With r2SCAN+rVV10, we obtain for cubic strontium zirconate (110) on tetragonal InGaP2(100) [zincblende (110)] an ideal work of separation (W_sep) of 1.42 J/m^2, a shortest film–substrate distance of 1.89 angstrom and an interface dipole (ID) of -1.18 eV.

Calculations on orthorhombic YGe(111) on tetragonal Ca4As2O(001) with r2SCAN+rVV10 (remark: this method failed a lab check: work of separation) yield an ideal work of separation (W_sep) of 1.07 J/m^2.

With r2SCAN+rVV10, we obtain for orthorhombic indium monosulfide (101) on trigonal platinum disulfide (0001) an ideal work of separation (W_sep) of 0.447 J/m^2, a shortest film–substrate distance of 2.94 angstrom and an interface dipole (ID) of -0.0527 eV.

Calculations on orthorhombic Sr2PdO3(001) on monoclinic gadolinium tantalate (010) with r2SCAN+rVV10 yield an ideal work of separation (W_sep) of 0.741 J/m^2, a shortest film–substrate distance of 2.56 angstrom and an interface dipole (ID) of -0.752 eV.

Calculations on cubic thallium bromide (100) on titanium dioxide (100) [P4_2/mnm] with r2SCAN+rVV10 yield an ideal work of separation (W_sep) of 0.169 J/m^2, a shortest film–substrate distance of 2.93 angstrom and an interface dipole (ID) of -0.421 eV.

With r2SCAN+rVV10, we obtain for hexagonal vanadium aluminum carbide (0001) on cubic lithium bromide (100) (remark: this method failed a lab check: work of separation) an ideal work of separation (W_sep) of 0.761 J/m^2.

Calculations on cubic platinum diphosphide (110) on tetragonal bismuth oxyselenide (103) with r2SCAN+rVV10 yield an ideal work of separation (W_sep) of 1.30 J/m^2, a shortest film–substrate distance of 1.60 angstrom and an interface dipole (ID) of 0.784 eV.

With r2SCAN+rVV10, we obtain for Pmmn Cu3Sn(100) on Pm-3m BaMoO3(111) an ideal work of separation (W_sep) of 2.13 J/m^2, a shortest film–substrate distance of 2.59 angstrom and a work function difference (Cu3Sn minus BaMoO3) of 0.680 eV.

With r2SCAN+rVV10, we obtain for Ia-3 La2O3(110) on Cmc21 ZrGeTe4(010) an ideal work of separation (W_sep) of 0.523 J/m^2, a shortest film–substrate distance of 2.08 angstrom and an interface dipole (ID) of -1.78 eV.

Calculations on cubic aluminum(110) on trigonal germanium nitride (10-10), fit 2 with r2SCAN+rVV10 (remark: this method failed a lab check: work of separation) yield an ideal work of separation (W_sep) of 2.85 J/m^2.

With r2SCAN+rVV10, we obtain for cubic aluminum(100) on orthorhombic PdP2O6(210) (remark: this method failed a lab check: work of separation) an ideal work of separation (W_sep) of 2.34 J/m^2.

Calculations on hexagonal SrAgP(0001) on cubic barium fluoride (111) with r2SCAN+rVV10 yield an ideal work of separation (W_sep) of 0.532 J/m^2, a shortest film–substrate distance of 2.63 angstrom and an interface dipole (ID) of 0.558 eV.

Calculations on orthorhombic strontium hafnate (001) on orthorhombic phosphorus(010) with r2SCAN+rVV10 yield an ideal work of separation (W_sep) of 0.411 J/m^2, a shortest film–substrate distance of 2.85 angstrom and an interface dipole (ID) of 0.0750 eV.

With r2SCAN+rVV10, we obtain for trigonal magnesium iodide (01-11) on tetragonal AlGaAs2(100) [zincblende (110)] an ideal work of separation (W_sep) of 0.404 J/m^2, a shortest film–substrate distance of 2.65 angstrom and an interface dipole (ID) of -0.281 eV.

Calculations on hexagonal niobium diboride (0001) on cubic strontium titanate (100) with r2SCAN+rVV10 (remark: this method failed a lab check: work of separation) yield an ideal work of separation (W_sep) of 2.95 J/m^2.

With r2SCAN+rVV10, we obtain for cubic sodium selenide (110) on cubic cadmium telluride (110) an ideal work of separation (W_sep) of 0.776 J/m^2, a shortest film–substrate distance of 2.71 angstrom and an interface dipole (ID) of -1.36 eV.

Calculations on cubic ScRh3(111) on cubic HoTl(111) with r2SCAN+rVV10 yield an ideal work of separation (W_sep) of 3.33 J/m^2, a shortest film–substrate distance of 2.74 angstrom and a work function difference (ScRh3 minus HoTl) of 0.166 eV.

Calculations on hexagonal lanthanum(0001) on cubic calcium fluoride (111), fit 2 with r2SCAN+rVV10 (remark: this method failed a lab check: work of separation) yield an ideal work of separation (W_sep) of 0.636 J/m^2.

With r2SCAN+rVV10, we obtain for R3m MoS2(0001) on Fm-3m CeO2(111) an ideal work of separation (W_sep) of 0.358 J/m^2, a shortest film–substrate distance of 3.01 angstrom and an interface dipole (ID) of 0.0434 eV.

Calculations on hexagonal molybdenum phosphide (10-10) on tetragonal diiron boride (001) with r2SCAN+rVV10 yield an ideal work of separation (W_sep) of 4.46 J/m^2, a shortest film–substrate distance of 2.23 angstrom and a work function difference (MoP minus Fe2B) of 0.646 eV.

With r2SCAN+rVV10, we obtain for hexagonal vanadium aluminum carbide (0001) on cubic palladium diarsenide (111) an ideal work of separation (W_sep) of 3.80 J/m^2, a shortest film–substrate distance of 2.42 angstrom and a work function difference (V2AlC minus PdAs2) of 0.0817 eV.

With r2SCAN+rVV10, we obtain for cubic dysprosium oxide (110) on cubic boron phosphide (110) an ideal work of separation (W_sep) of 1.06 J/m^2, a shortest film–substrate distance of 1.44 angstrom and an interface dipole (ID) of -2.41 eV.

With r2SCAN+rVV10, we obtain for tetragonal tribarium silicate (112) on cubic zinc sulfide (110) an ideal work of separation (W_sep) of 0.499 J/m^2, a shortest film–substrate distance of 1.90 angstrom and an interface dipole (ID) of -1.69 eV.

With r2SCAN+rVV10, we obtain for hexagonal yttrium disilicide (10-10) on cubic platinum(111), fit 4 an ideal work of separation (W_sep) of 4.38 J/m^2, a shortest film–substrate distance of 2.23 angstrom and a work function difference (YSi2 minus Pt) of -1.28 eV.

With r2SCAN+rVV10, we obtain for Pnma SnSe(100) on F-43m InP(110) an ideal work of separation (W_sep) of 0.444 J/m^2, a shortest film–substrate distance of 2.68 angstrom and an interface dipole (ID) of -0.640 eV.

Calculations on rhombohedral gallium fluoride (01-12) on monoclinic scandium tantalate (010) with r2SCAN+rVV10 yield an ideal work of separation (W_sep) of 1.26 J/m^2, a shortest film–substrate distance of 1.94 angstrom and an interface dipole (ID) of 2.66 eV.

Calculations on cubic copper(111) on cubic gallium phosphide (111)B with r2SCAN+rVV10 (remark: this method failed a lab check: work of separation) yield an ideal work of separation (W_sep) of 2.18 J/m^2.

Calculations on Ga(010) on LaScO3(001) (orthorhombic perovskite structure) with r2SCAN+rVV10 (remark: this method failed a lab check: a work of adhesion's change between two substrates) yield a separation work of 1.07 J/m^2, an adhesion energy W_ad (capped at twice the metal's surface energy) of 1.07 J/m^2 and a contact angle of 101 degrees.

With r2SCAN+rVV10, we obtain for cubic ScRh3(110) on tetragonal iridium oxide (100) an ideal work of separation (W_sep) of 3.42 J/m^2, a shortest film–substrate distance of 2.00 angstrom and a work function difference (ScRh3 minus IrO2) of -2.35 eV.

With r2SCAN+rVV10, we obtain for cubic hafnium carbide (100) on tetragonal V3S(110), fit 3 an ideal work of separation (W_sep) of 2.71 J/m^2, a shortest film–substrate distance of 1.95 angstrom and a work function difference (HfC minus V3S) of 0.716 eV.

Calculations on cubic silicon(110) on cubic barium stannate (100), fit 2 with r2SCAN+rVV10 yield an ideal work of separation (W_sep) of 2.39 J/m^2, a shortest film–substrate distance of 1.65 angstrom and an interface dipole (ID) of 1.35 eV.

Calculations on tin(100) bonded to aluminum fluoride (11−20) with r2SCAN+rVV10 (remark: this method failed a lab check: a work of adhesion's change between two substrates) yield a separation work of 0.290 J/m^2, an adhesion energy W_ad (capped at twice the metal's surface energy) of 0.286 J/m^2 and a contact angle of 121 degrees.